formula  space group  case  functional  result
hcp ruthenium metal(0001) surface  -  film 10.7 angstroms in thickness  PBEsol  density of states within about 0.2 eV of the Fermi level 1.165 states/eV per atom
CsRbSnBrCl5  Imm2  -  LDA  volume 27.9 Å³ per atom